At the r2SCAN+rVV10 level, a freestanding MgO thin film with (110) surfaces and 3 cation layers derived from the Fm-3m rocksalt structure (bare) (remark: not checked against measurements; the k-mesh can miss a band edge) shows a VBM depth below the mean vacuum level of the two faces of 4.62 eV, an electron affinity E_vac − EC (avg. of both sides) of 2.79 eV and a calculated E_gap (counting any surface states) of 1.83 eV.
According to transition-state theory on r2SCAN+rVV10, dicarbonyl(methylcyclopentadienyl)(nitrosyl)molybdenum adsorbed on a full inhibitor layer of acetylacetone (enol) (bound by Hacac + OH* → C5H7O2* + H2O; 3.6 per nm²), less one molecule per cell, on OH-terminated amorphous Al2O3 (7.2 OH nm⁻²) (1.11 nm² cell, gas at 10 Pa) (remark: not checked against measurements; one patch of a glass that a learned potential made; the slab has a lower form; with estimated vibrations) has a log10(θ) at adsorption-desorption equilibrium for the intact molecule, 250 °C, reactions ignored of -8.4.
According to r2SCAN+rVV10, wurtzite GaN alloyed with Zn and Ti at 4.17% and 4.17% of the cation sites, respectively (stress-free, one quasi-random Ga44Zn2Ti2N48 cell) has a Ga effective coordination number of 4.0, an average bond distance of Ga to its bonded neighbors of 1.944 angstrom, a Zn effective coordination number of 4.0, an average bond distance of Zn to its bonded neighbors of 2.020 angstrom, a Ti effective coordination number of 4.0 and an average bond distance of Ti to its bonded neighbors of 1.926 angstrom.
At the DFT (PBEsol) level, wurtzite AlN alloyed with Zn and Hf at 16.7% and 16.7% of the cation sites, respectively ((0001) film at +1% biaxial strain, one quasi-random Al32Zn8Hf8N48 cell) (remark: not checked against measurements) shows a piezoelectrically stiffened longitudinal sound velocity along the c axis of 7.15 km/s.
At the optB88-vdW//rev-vdW-DF2 level, the reaction CH3NCH2* → CH3NCH* + H* on Al/Ni-terminated NiAl(110) (remark: the same calculation in rev-vdW-DF2 missed its lab check) shows a transition-state energy relative to the adsorbed reactant of 0.54 eV and a TS energy vs. gas-phase reactant of -0.64 eV.
According to DFT (r2SCAN), copper at the ruthenium position (Cu_Ru) in RuTi (Pm-3m) (rich limits set by the pure elements or spontaneous vacancies, ignoring other compounds) (remark: not checked against measurements) has a defect formation energy of dissolved Cu, Ru-rich chemical potentials, bulk Cu reference of 1.81 eV and a defect formation energy of dissolved Cu, Ti-rich chemical potentials, bulk Cu reference of 0.11 eV.
According to DFT (r2SCAN), amorphous InGaZnO4 (quenching rate = 270 K/ps) with one O atom replaced by N (at an O site originally bonded to Ga at 1.83 Å, Zn at 2.02 Å, In at 2.14 Å, In at 2.21 Å) (remark: a learned potential made the glass; not checked against measurements, and a related check on crystals missed; a single hole may be bound too weakly; one site in one model) has an effective electron correlation energy (U) of 0.46 eV.
At the ωB97M-V//ωB97X-D3(BJ) level, the gas-phase insertion reaction of SiH2 with MoO2Cl2 giving MoO2(SiH2Cl)Cl (remark: this method missed its lab check on transition metals' reaction enthalpies; a species has a lower, rearranged form) shows a ΔH_rxn at 298 K of -201.5 kJ mol⁻¹, a Gibbs free energy of the products relative to the reactants at 100 °C and 1 bar of -148.7 kJ mol⁻¹, a Gibbs free energy of the products relative to the reactants at 200 °C and 1 bar of -133.7 kJ mol⁻¹, a Gibbs free energy of the products relative to the reactants at 300 °C and 1 bar of -118.6 kJ mol⁻¹ and a Gibbs free energy of the products relative to the reactants at 400 °C and 1 bar of -103.5 kJ mol⁻¹.
At the r2SCAN+rVV10 level, AlN(10-10), with one OH on each top Al and one H on each top N, after adsorbing 4.3 HCl per nm² (0.93 nm² cell) (remark: a rebuilt layer, which a real surface needn't reach; from a provisional projection; the starting surface has a lower form) shows a mean ICOHP per H–N bond, added H with 1 N neighbours of -9.16 eV and an avg. H-N bond order from ICOBI, added H on 1 N of 0.82.
At the ωB97M-V//ωB97X-D3(BJ) level, gaseous SOCl2 (name: thionyl chloride) shows a sulfur 3p content of the orbital containing the added electron in the relaxed negative ion of 53 %, an oxygen 2p content of the orbital containing the added electron in the relaxed negative ion of 29 %, a chlorine 3p content of the orbital containing the added electron in the relaxed negative ion of 16 % and a r_rms (added-electron orbital, anion at its optimized geometry) of 1.7 angstrom.
According to r2SCAN on r2SCAN+rVV10 geometries, a surface Hf atom (bonded to 6 O, and to Cl of the adsorbate; 3.3 Å below the adsorbate-free surface's top heavy atom) beside intact adsorbed BCl3 on amorphous HfO2 with a surface OH density of 6.7 nm⁻² (coverage 0.84 per nm²) (remark: one small patch, and a learned potential made the glass; a bond of the surface opens) has a Bader atomic charge q(Hf) in the electronic ground state of 2.61 e and a Bader atomic charge q(Hf) in the core-hole final state, hole charge counted of 2.74 e.
According to ωB97X-D3(BJ), gaseous MoCl(NCMe)2 (name: bis(acetonitrile)chloromolybdenum) has a r(Mo-Cl) of 2.386 angstrom, a shortest Mo–N bond length (central atom to ligand) of 2.135 angstrom, a maximum Mo–N distance (central atom to ligand) of 2.741 angstrom, a min ∠Cl-Mo-N of 94 degrees, a largest Cl–Mo–N bond angle of 180 degrees and a bond angle ∠(N–Mo–N) of 86 degrees.
At the ωB97M(2)//PBE0-D3(BJ) level, the gas-phase reaction YCl → Y + Cl (remark: not checked against measurements) shows a bond dissociation enthalpy (BDE) at 298 K of 512.3 kJ mol⁻¹.
According to DFT (PBEsol), polar orthorhombic (Pca21) ZrO2 with Ga on 6.25% of the cation sites and compensating vacancies on 1.56% of the O sites ((001) film at +3% biaxial strain, one quasi-random Zr30Ga2O63 cell) (remark: not checked against measurements; the polar phase is strongly distorted) has an a of 5.405 angstrom, a unit-cell dimension along the b axis of 5.192 angstrom and a c-axis lattice constant of 4.982 angstrom.
At the PBEsol on r2SCAN geometries level, a substitutional sodium dopant (Na_W) in W (Im-3m) (remark: not checked against measurements) shows a dissolution energy of Na, referenced to bulk Na of 3.69 eV.
At the r2SCAN+rVV10//rev-vdW-DF2 level, the CH3I adsorbate on the N/Ti-terminated TiN(100) facet (remark: the same calculation in rev-vdW-DF2 missed its lab check on binding energies) shows a G_ads (harmonic), 10 Pa, 200 °C of 0.49 eV, a G_ads (harmonic), 10 Pa, 300 °C of 0.70 eV and a G_ads (harmonic), 10 Pa, 400 °C of 0.92 eV.